Calculated properties

compound; system; method; remark; ²H quadrupole coupling constant C_Q [MHz]; EFG asymmetry parameter η
amorphous-phase InGaZnO4; "H atom (of a hydroxyl; nearest O at 0.969 and 2.42 Å; its O has Ga at 2.11 Å (which has 5 O), Zn at 2.11 Å (6 O), In at 2.19 Å (5 O)) at interstitial H (charge +1; as a hydroxyl; nearest metals Ga at 2.6 Å, In at 2.6 Å, Zn at 2.6 Å, Zn at 2.9 Å and Ga at 3.2 Å)"; HSE06 on r2SCAN geometries; "such values missed their lab check, which had only other elements; a learned potential made the glass; includes a lasting rearrangement of the glass"; 0.292; 0.04